GaAl3O6 (space group R3) / LDA (remark: doubtful: it includes the strain energy of another functional's geometry) / energy of formation -3.11 eV/atom
In2Cd3SiO8 (space group Cm) / SevenNet-0 (machine-learned potential) / energy of formation -1.38 eV/atom
delta′-Ti2N, -1% (100) biaxial strain / PBE / density of states within about 0.2 eV of the Fermi level 0.424 states/eV per atom
ScB7N8 (space group Cm), +2% axial strain in the [010] direction / PBE+D3(BJ) / energy relative to the unstrained cell 7.891 meV/atom / uniaxial stress, positive in tension 13.37 GPa
Pb2TaCGe2 (space group P3m1) / PBEsol / energy of formation 0.94 eV/atom
Al3B5As8 (space group Pm) / PET-MAD-S 1.6 (machine-learned potential) / volume 17.6 Å³/atom
Hf3Si3N8 (space group R3), +1.5% axial strain in the [0001] direction / PBE / mean transverse strain -0.437 %
ZrAl4C4 (space group P-3m1), +4.5% [11-20]/[0001] shear strain / PBE / calculated band gap 0.00 eV